crystal & symmetry & system & method & result \\
\hline
Ru3Ni2Cu & P4mm & -2.25% biaxial strain in the (001) plane, other dimensions held & PET-OMAD-S (machine-learned potential) & strain energy per atom 22.82 meV per atom; mean in-plane normal stress in the tension-positive convention -14.25 GPa \\
Ta$_{3}$VCo$_{2}$ & #42 & +1% strain applied along the [001] axis & MACE-MPA-0 (machine-learned potential) & strain energy per atom 0.922 meV per atom; axial stress under uniaxial loading (tensile positive) 1.950 GPa \\
SrSc$_{2}$S$_{3}$O & #36 & +2.25% (001) biaxial strain & PET-OMat-S+D3(BJ) (machine-learned potential) & strain energy per atom 7.451 meV per atom; mean in-plane normal stress in the tension-positive convention 2.698 GPa \\
NbMo8 & I4/mmm & -0.5% biaxial strain in the (001) plane & MACE-MPA-0 (machine-learned potential) & strain energy per atom 1.482 meV per atom; mean in-plane normal stress in the tension-positive convention -3.000 GPa \\
CsSn2Br5 & I4/mcm & +3% uniaxial strain along [110] & CHGNet 0.3.0 (machine-learned potential) & strain energy per atom 0.669 meV per atom; axial stress under uniaxial loading (tensile positive) 0.194 GPa \\
Au$_{2}$Ag$_{6}$Bi & #71 & under +0.75% shear between [100] and [001] & PET-MAD-S 1.6 (machine-learned potential) & strain energy per atom 0.087 meV per atom; shearing stress (τ) 0.197 GPa \\
Ba$_{5}$SrTi$_{4}$O$_{14}$ & #38 & ε = +1% along [001], all other strain components zero & CHGNet 0.3.0 (machine-learned potential) & strain energy per atom 0.586 meV per atom; axial stress under uniaxial loading (tensile positive) 1.335 GPa \\
Pb2Cd2SnS5 & I4mm & +0.5% biaxial strain in the (110) plane & GAM & strain energy per atom 0.125 meV per atom; mean in-plane normal stress in the tension-positive convention 0.373 GPa \\
RuAsSe & #4 & +2% (001) biaxial strain & r2SCAN-L & strain energy per atom 13.04 meV per atom; mean in-plane normal stress in the tension-positive convention 5.740 GPa \\
Sn$_{3}$Ge$_{3}$Se$_{5}$Te & #99 & -0.8% (001) biaxial strain & PBEsol & strain energy per atom 1.802 meV per atom; mean in-plane normal stress in the tension-positive convention -1.353 GPa \\
Ba$_{6}$Re$_{2}$N$_{6}$O & #148 & biaxially strained by +1.6% in the (0001) plane, cell otherwise fixed & PET-OMat-S (machine-learned potential) & strain energy per atom 4.764 meV per atom; mean in-plane normal stress in the tension-positive convention 1.969 GPa \\
Ba$_{6}$Se$_{4}$S & #12 & +1% (100) biaxial strain & r²SCAN & strain energy per atom 1.203 meV per atom; mean in-plane normal stress in the tension-positive convention 0.550 GPa \\
Co$_{10}$NiPtAl$_{4}$ & #44 & -4.5% strain applied along the [100] axis & SevenNet-0 (machine-learned potential) & strain energy per atom 16.75 meV per atom; axial stress under uniaxial loading (tensile positive) -11.15 GPa \\
Bi$_{2}$YInO$_{6}$ & #7 & biaxially strained by +2.4% in the (001) plane, cell otherwise fixed & PET-OMat-S (machine-learned potential) & strain energy per atom 12.59 meV per atom; mean in-plane normal stress in the tension-positive convention 5.211 GPa \\
InCuAl$_{2}$O$_{4}$ & #187 & -2.25% strain applied along the [11$\bar{2}$0] axis & PBEsol & strain energy per atom 5.238 meV per atom; axial stress under uniaxial loading (tensile positive) -6.798 GPa \\
BiSb3S2Se2Te2 & Pm & -3.6% uniaxial strain along [100], other dimensions held & PET-MAD-S 1.6+D3(BJ) (machine-learned potential) & strain energy per atom 8.210 meV per atom; axial stress under uniaxial loading (tensile positive) -2.588 GPa \\